With HSE06, we obtain for a v_Sn^0 center (4-fold site) in Sn3Rh4Sr2Sb (space group P-4m2, #115) (30-atom cell) a DOS within ~0.4 eV of EF of 0.435 states/eV per atom. Calculations on Ni4Cu2Pt (space group P-1, #2) with HSE06 yield a DOS within ~0.4 eV of EF of 0.256 states/eV per atom, a spin polarization near the Fermi level of -13.17 % and a maximum local spin moment of 0.935 μB. Calculations on a C_i^0 center in ordered Si1.5Ge0.5C (space group P-4m2, #115) (48-atom cell) with HSE06 yield a DOS within ~0.4 eV of EF of 0.133 states/eV per atom. Calculations on a Cd_Ga center in GaZnHf4 (space group P4/mcc, #124) (1 in 4) with PBEsol yield a DOS within ~0.4 eV of EF of 0.972 states/eV per atom. With SCAN, we obtain for an In_Sn center (6-fold site) in Sn8AgAu6 (space group R-3, #148) (1 in 16) a DOS within ~0.4 eV of EF of 0.380 states/eV per atom. Calculations on O substituting for S (6-fold site) in Nb3S4 (space group P63/m) (1 in 16) with HSE06 yield a DOS within ~0.4 eV of EF of 0.346 states/eV per atom. With HISS, we obtain for Sn substituting for Sb in Y6FeSb2 (space group P-62m) (25% Sn) a DOS within ~0.4 eV of EF of 0.401 states/eV per atom, a spin polarization near the Fermi level of 12.90 %, a net spin magnetization integrated over the cell of 4.631 μB and a maximum local spin moment of 2.743 μB. Calculations on a Si_As center in Pt5ZrAs (space group P4/mmm, #123) (1 in 4) with r2SCAN yield a DOS within ~0.4 eV of EF of 0.369 states/eV per atom.